According to PBEsol, Al3GaNPAs2 (Cm) has a Voigt–Reuss–Hill shear modulus of 50.38 GPa, an E_VRH of 128.3 GPa, an excess enthalpy over a mechanical mixture of I-42m Ga4NPAs2 and I-42m Al4NPAs2 of -0.751 meV per atom, a Poisson's ratio (Voigt–Reuss–Hill average) of 0.274, a Vickers hardness HV from an empirical formula of 7.607 GPa and a longitudinal sound speed in the polycrystalline material of 6.451 km s⁻¹.

At the EAM (force field) level, NiPtCo3Fe5 (P4mm) (remark: doubtful: it relaxed to a cell whose proportions differ from the given one's by over 8%) shows a Voigt–Reuss–Hill shear modulus of 68.49 GPa, an E_VRH of 183.6 GPa, an elastic constant C11 of 232.2 GPa, an elastic constant C12 of 178.3 GPa, an elastic constant C13 of 171.2 GPa and an elastic constant C33 of 218.9 GPa.

According to EAM (force field), PdNi5Co6Fe4 (P1) has a Voigt–Reuss–Hill shear modulus of 54.95 GPa, an E_VRH of 147.7 GPa, a highest zone-center phonon frequency of the computed cell of 306.5 cm⁻¹, a Poisson's ratio (Voigt–Reuss–Hill average) of 0.344, a longitudinal sound speed in the polycrystalline material of 5.101 km s⁻¹ and a shear sound speed (polycrystalline) of 2.489 km s⁻¹.

According to PET-OMat-S (machine-learned potential), CdRbSbBr2Cl4 (C2) has a Voigt–Reuss–Hill shear modulus of 4.47 GPa, an E_VRH of 11.96 GPa, a highest zone-center phonon frequency of the computed cell of 222.2 cm⁻¹, an excess enthalpy over a mechanical mixture of P312 RbCdSbCl6 and P312 RbCdSbBr6 of -0.323 meV per atom, a Poisson's ratio (Voigt–Reuss–Hill average) of 0.336 and a longitudinal sound speed in the polycrystalline material of 2.389 km s⁻¹.